DFT results

At the r2SCAN+rVV10 level, Na4Al3Si3O13H (R3c) shows an energy of formation of -2.81 eV per atom.